Simulation summary

Q: What does PBEsol ΔSCF on r2SCAN+rVV10 geometries give for a surface Ir atom (bonded to O and 9 Ir, and to In of the adsorbate; 1.2 Å below the adsorbate-free surface's top heavy atom; one of 3 alike) beside intact adsorbed InCl3 on Ir(111)-(2×2)-O (θ = 1/4, fcc sites) (surface coverage 0.98 nm⁻²) (remark: its lab check passed, but had no case like this; partly dissociated, with a bond stretched by over 18%)?
A: The BE(Ir 4f7/2) relative to the Fermi edge with single-line experimental calibration is 60.65 eV and the Ir 4f7/2 core-level shift with respect to the substrate line is -0.16 eV.